DFT results

PBEsol predicts that W replacing Si at the Σ5 (310) symmetric tilt boundary about [001] in fluorite-structured CoSi₂ (one impurity atom per 0.89 nm²) (remark: not checked against measurements; the solute relaxes over 1 Å off that site) has a segregation energy from a substitutional site in bulk CoSi2 (negative if bound) (most stable site) of -0.57 eV.